Simulation summary

wurtzite CoO(0001) with 5.7 bridging OH per nm² (a model of cobalt's native oxide) versus methylated amorphous SiO2 (a model of SiOCH), with 2.8 Si-CH3 and 1.4 OH per nm², initial uptake of bis(ethylcyclopentadienyl)ruthenium with no inhibitor, precursor partial pressure 10 Pa | transition-state theory on rev-vdW-DF2//r²SCAN+rVV10 (no better than guessing on published processes) (remark: this method missed its lab check on sticking probabilities; first steps on ideal surfaces, not a film's selectivity; one patch of a glass that a learned potential made; the limits are for a further step that takes 1 s or no time; the slab may have a lower form; this approach missed its lab check on selectivity; this method nearly closes the oxide's gap; uptake on SiOCH may be too high; uptake on oxidised Co may be too high) | lower limit of log10 of the uptake rate on oxidized Co over that on SiOCH at 150 °C: 13.1 | upper limit of lg(R_Co,ox/R_SiOCH) at T = 150 °C: 16.1